When the reaction [C4H9O3P]H* + MoO2Cl2 → [C4H9O3P]MoOCl2(OH)* at a full inhibitor layer of butylphosphonic acid (bound by BuPO3H2 → PC4H10O3* + ½ H2; 5.6 per nm²) on TiN(100) (clean surface) (1.78 nm² periodic slab model) is calculated with r2SCAN+rVV10, the TS H···O distance, shorter reacting contact is 0.98 Å, the longer reacting H–O bond distance at the saddle point is 1.74 Å and the TS bond length of the reacting Mo–O pair is 2.86 Å.
When the reaction O-H* + Hf(OtBu)4 → O-Hf(OtBu)3* + tBuOH (Hf(OtBu)4 = tetrakis(tert-butoxo)hafnium) at a full inhibitor layer of bis(dimethylamino)dimethylsilane (bound by SiMe2(NMe2)2 + H* → SiC4H12N* + C2H7N; 2.1 per nm²), less one molecule per cell, on a-SiO2 with a surface OH coverage of 4.1 per nm² (1.45 nm² periodic slab model) is calculated with r2SCAN+rVV10 (remark: one patch of a glass that a learned potential made; the reference layer relaxed to a lower form; the slab has a lower form), the TS H···O distance, shorter reacting contact is 1.21 Å, the longer reacting H–O bond distance at the saddle point is 1.22 Å, the TS Hf···O distance, shorter reacting contact is 2.09 Å and the longer reacting Hf–O bond distance at the saddle point is 2.53 Å.